Calculated properties

* zinc-blende GaAs [F-43m], B on Ga's site next to Ga on As's site, charge -1, spin 1/2, about Cs symmetry, nucleus: As with 4 Ga at 2.46 Å, 8.01 Å from the atom with the most spin, mean of 2 alike: PBEsol on HSE06 geometries (remark: the isotropic part lacks core polarization; in a test radical the isotropic part was over 25% off the all-electron value) isotropic hyperfine coupling to arsenic-75 12.3 MHz, axial component T of the As-75 hyperfine tensor (A∥ = a_iso + 2T) 9.30 MHz